{"formula": "ordered Si0.5Ge0.5", "sg": "No. 194", "xc": "LDA (VWN)", "remark": "doubtful: it includes the strain energy of another functional's geometry", "total energy with respect to the Imm2 structure [meV/atom]": 273.3}